crystal & symmetry & case & measured & functional & remark & result \\
\hline
CaAl2Ge2O8 & P-3 & - & - & r2SCAN meta-GGA & - & incompressibility 100 GPa \\
CuC4H4O4·H2O & P-1 & - & - & derived from the RPA on the spins' coupling (on r2SCAN+U's orbitals) & - & RPA energy of the ferromagnetic state relative to the most stable antiparallel order 13 meV per magnetic atom \\
calcite-type VBO3 & R-3c & transition: Curie & Curie temperature = 32.5 K (calcite type) & HSE06 fit to orders, Monte Carlo & - & HSE06 Curie temperature by total-energy mapping 27 K \\
MgHf2C & P63/mmc & - & - & r2SCAN meta-GGA & - & ρ 8.98 g/cm^3; E_hull (compound itself excluded from the hull) 44 meV atom⁻¹; cohesive energy 6.09 eV atom⁻¹; Fermi-level density of states 0.53 per eV per atom \\
As2Te2S & C2/m & - & - & rev-vdW-DF2 & - & volume per atom 26.7 Å³/atom \\
Cr8O21 & P-1 & (001) surface & - & r2SCAN+U & - & surface energy per unit area 0.35 J/m^2 \\
BiScO4 & P2/c & - & - & r2SCAN meta-GGA & - & mass loss as O2 in the first decomposition step 2.5 % \\
OsGa3 & P42/mnm & - & - & r2SCAN meta-GGA & - & volume per atom 17.9 Å³/atom \\
GdMo2SbO9 & C2/c & - & - & r2SCAN+U & the magnetic order is undecided & net spin moment 0.54 μ_B/atom \\
BaNi4O8 & R-3m & - & - & r2SCAN+DMFT at 600 K & - & DMFT magnetic-ion character of the band-edge states (lesser of the two edge values, 0 if there is no gap or a broad band defines it) 0.00 % \\
NiZnAl4 & I4/mcm & - & - & r2SCAN meta-GGA & - & volume per atom 15.0 Å³/atom \\
NaGeBO4 & I-4 & - & - & r2SCAN meta-GGA & - & incompressibility 97 GPa \\
MgFePt6 & P4/mmm & - & - & r2SCAN meta-GGA & - & shear modulus G 89 GPa; Young's modulus (Y) 236 GPa \\
InV4Te8 & C2/m & double counting: fixed, bands: r2scan, kelvin: 600 & - & r2SCAN+DMFT at 600 K with a fixed double counting & - & DMFT magnetic-ion character of the band-edge states (lesser of the two edge values, 0 if there is no gap or a broad band defines it) 0.00 % \\
TiPt2 & Immm & (110) surface plane & - & r2SCAN meta-GGA & - & surface energy per unit area 1.74 J/m^2 \\
AlPO4 & P21 & - & - & diffusion Monte Carlo on cohesion (with LDA's fixed nodes) & - & diffusion Monte Carlo cohesive energy 5.90 eV atom⁻¹ \\
K4P2O6·4H2O & P21/c & - & - & r2SCAN+rVV10 & - & net spin moment 0.00 μ_B/atom \\
Cr3P & I-4 & - & - & DFT (PBEsol) & - & net spin moment 0.00 μ_B/atom \\
GdAg2In & Fm-3m & - & - & r2SCAN meta-GGA & - & shear modulus G 26 GPa; Young's modulus (Y) 71 GPa \\
CaRh5As3 & Cmcm & (113) surface plane & - & r2SCAN meta-GGA & - & surface energy per unit area 1.26 J/m^2 \\
GeSeS & I212121 & - & - & G0W0 from r2SCAN, before the exciton & - & computed G₀W₀ quasiparticle gap (excitonic effects neglected) 3.35 eV \\
CoHPO3·H2O & Pca21 & - & - & r2SCAN+U+rVV10 & - & ρ 2.96 g/cm^3; E_hull (compound itself excluded from the hull) 11 meV atom⁻¹ \\
Zr2Mn3Ni & R-3m & - & - & r2SCAN meta-GGA & - & max. atomic moment 3.23 Bohr magnetons; μ_0M_s 0.90 T; Fermi-level spin polarization magnitude 14 %; energy by which FM order is favored over the best competing order 37 meV per magnetic atom \\
Sr2NiGa & R3m & - & - & r2SCAN+rVV10 & - & incompressibility 26 GPa \\